Crystal & Symmetry & Theory & Result \\
\hline
MnRhCuGa & F-43m & DFT-r2SCAN & Mn 3d PDOS at E$_{F}$ (states/eV/Mn atom) 0.33; Rh 4d PDOS at E$_{F}$ (states/eV/Rh atom) 0.49; Cu 3d PDOS at E$_{F}$ (states/eV/Cu atom) 0.12; Ga 4s PDOS at E$_{F}$ (states/eV/Ga atom) 0.046; Ga 4p PDOS at E$_{F}$ (states/eV/Ga atom) 0.40 \\
Pd$_{5}$Te$_{2}$ & C2/c & DFT-r2SCAN & Pd 4d PDOS at E$_{F}$ (states/eV/Pd atom) 0.27; Te 5s PDOS at E$_{F}$ (states/eV/Te atom) 0.051; Te 5p PDOS at E$_{F}$ (states/eV/Te atom) 0.39 \\
Ti$_{5}$TaRh$_{2}$ & I4/mmm & DFT-r2SCAN & Ti 3d PDOS at E$_{F}$ (states/eV/Ti atom) 0.74; Ta 5d PDOS at E$_{F}$ (states/eV/Ta atom) 1.06; Rh 4d PDOS at E$_{F}$ (states/eV/Rh atom) 0.24 \\
Ca$_{2}$Cu$_{3}$ZnGa$_{4}$ & P-4m2 & DFT-r2SCAN & Ca 3d PDOS at E$_{F}$ (states/eV/Ca atom) 0.40; Cu 3d PDOS at E$_{F}$ (states/eV/Cu atom) 0.11; Zn 3d PDOS at E$_{F}$ (states/eV/Zn atom) 0.016; Ga 4s PDOS at E$_{F}$ (states/eV/Ga atom) 0.044; Ga 4p PDOS at E$_{F}$ (states/eV/Ga atom) 0.53 \\
Rh₃CuB₂ & C2/m & DFT-r2SCAN & Rh 4d PDOS at E$_{F}$ (states/eV/Rh atom) 0.64; Cu 3d PDOS at E$_{F}$ (states/eV/Cu atom) 0.20; B 2p PDOS at E$_{F}$ (states/eV/B atom) 0.13 \\
TaIrCu & Imm2 & DFT-r2SCAN & Ta 5d PDOS at E$_{F}$ (states/eV/Ta atom) 0.78; Ir 5d PDOS at E$_{F}$ (states/eV/Ir atom) 0.39; Cu 3d PDOS at E$_{F}$ (states/eV/Cu atom) 0.094 \\
La$_{2}$Co$_{4}$InGe$_{3}$ & P-4m2 & DFT-r2SCAN & Ge 4p PDOS at E$_{F}$ (states/eV/Ge atom) 0.30 \\
Sr$_{2}$Sb & I4/mmm & r2SCAN+rVV10 & Sr 4d PDOS at E$_{F}$ (states/eV/Sr atom) 0.27; Sb 5s PDOS at E$_{F}$ (states/eV/Sb atom) 0.006; Sb 5p PDOS at E$_{F}$ (states/eV/Sb atom) 0.046 \\